Computed values

Within PBEsol+U+V, Mn2Fe3VO8 (C2/m) (element: Mn) is found to have a mean linear-response U of 7.01 eV, a mean linear-response V (metal–ligand) of 0.89 eV and a d-state share of the valence band edge calculated with PBEsol+U+V of 32 %.
Within PBE, Mn3In2O8 (C2) is found to have a computed minimum direct band gap of 0.36 eV.
NaLi5O3 (R-3m) was studied in HSE06, where its computed minimum direct band gap equals 1.47 eV.
Within HSE06, Cs2SiF6 (P-3m1) is found to have a computed energy gap of 9.14 eV.